Calculated properties

PBEsol predicts that rhombohedral YSbO3 (space group No. 160) has a hole effective mass (harmonic mean over directions) of 2.075 m0, a Voigt–Reuss–Hill shear modulus of 24.23 GPa, an aggregate Young's modulus Y (VRH) of 65.17 GPa, an elastic stiffness constant C11 of 146.5 GPa and an elastic stiffness constant C12 of 91.30 GPa.
HSE06+D3(BJ) gives triclinic AsSe2S3F (space group No. 1) (remark: doubtful: it relaxed to a cell whose proportions differ from the given one's by over 8%) a hole effective mass (harmonic mean over directions) of 0.573 m0, a Voigt–Reuss–Hill shear modulus of 7.59 GPa, an aggregate Young's modulus Y (VRH) of 19.53 GPa, an ω_max(Γ) of the simulation cell of 561.5 cm-1, a ΔH_mix relative to AsS5F (P1) and AsSe5F (P1) of 18.88 meV atom⁻¹ and a VRH Poisson's ratio of 0.287.
HSE06 gives cubic Na4Ba3SrAs4 (space group No. 215) a hole effective mass (harmonic mean over directions) of 1.095 m0, a Voigt–Reuss–Hill shear modulus of 12.57 GPa, an aggregate Young's modulus Y (VRH) of 32.88 GPa, an ω_max(Γ) of the simulation cell of 170.7 cm-1, a ΔH_mix relative to NaSrAs (F-43m) and NaBaAs (F-43m) of 4.271 meV atom⁻¹ and a VRH Poisson's ratio of 0.308.
r²SCAN+rVV10 predicts that rhombohedral Lu2BiPO6 (space group No. 160) (remark: doubtful) has a hole effective mass (harmonic mean over directions) of 5.419 m0.
mTASK predicts that monoclinic Cs2SrPb2Se2S2 (space group No. 12) has a hole effective mass (harmonic mean over directions) of 1.728 m0.
AK13 predicts that tetragonal Hg2SSe (space group No. 122) (remark: doubtful: the gap is so narrow that the bands may be inverted) has a hole effective mass (harmonic mean over directions) of 0.094 m0.
LDA predicts that Tl2SeI4 (space group I4/mmm) has a hole effective mass (harmonic mean over directions) of 0.442 m0.
WC gives orthorhombic Sr4SSe3 (space group No. 65) a hole effective mass (harmonic mean over directions) of 0.435 m0.
MGGAC predicts that Ba3In4O9 (space group R32) (remark: doubtful) has a hole effective mass (harmonic mean over directions) of 1.602 m0.
LDA gives orthorhombic BeCdSSe (space group No. 26) a hole effective mass (harmonic mean over directions) of 0.407 m0.
r2SCAN gives monoclinic Rb2KInI2Br2 (space group No. 10) (remark: doubtful) a hole effective mass (harmonic mean over directions) of 1.421 m0.
r2SCAN predicts that hexagonal CsNaTe (space group No. 187) has a hole effective mass (harmonic mean over directions) of 0.779 m0.
HLE17 predicts that rhombohedral ScLiSe2 (space group No. 160) has a hole effective mass (harmonic mean over directions) of 0.495 m0.
AM05 gives tetragonal Cs2SeF4Cl2 (space group No. 87) (remark: doubtful) a hole effective mass (harmonic mean over directions) of 3.804 m0.
mBJ predicts that monoclinic AgPbCl3 (space group No. 6) (remark: doubtful) has a hole effective mass (harmonic mean over directions) of 1.957 m0.
HSE06 gives triclinic NaGe2H3O5 (space group No. 1) (remark: doubtful) a hole effective mass (harmonic mean over directions) of 2.363 m0.
r²SCAN+D3(BJ) gives monoclinic HBiS2 (space group No. 12) a hole effective mass (harmonic mean over directions) of 0.442 m0 and an ω_max(Γ) of the simulation cell of 2621 cm-1.
PBEsol predicts that tetragonal RbZn4P2As (space group No. 123) (remark: doubtful: the gap is so narrow that the bands may be inverted) has a hole effective mass (harmonic mean over directions) of 0.250 m0.
PBEsol predicts that monoclinic Rb2KInI4 (space group No. 10) (remark: doubtful) has a hole effective mass (harmonic mean over directions) of 3.650 m0.
mBEEF gives rhombohedral NaAsS2 (space group No. 166) (remark: doubtful) a hole effective mass (harmonic mean over directions) of 0.953 m0.
GLLB-SC gives monoclinic SrCa2PbSe4 (space group No. 10) a hole effective mass (harmonic mean over directions) of 0.866 m0.
TASK predicts that tetragonal CsK3Se2 (space group No. 115) has a hole effective mass (harmonic mean over directions) of 2.632 m0.
optB86b-vdW predicts that triclinic KRbZrClI3Br2 (space group No. 1) has a hole effective mass (harmonic mean over directions) of 1.171 m0.
PBEsol predicts that tetragonal Mg2CuGaTe4 (space group No. 121) has a hole effective mass (harmonic mean over directions) of 0.257 m0, a Voigt–Reuss–Hill shear modulus of 16.26 GPa, an aggregate Young's modulus Y (VRH) of 43.49 GPa, an elastic stiffness constant C11 of 57.13 GPa and an elastic stiffness constant C12 of 38.06 GPa.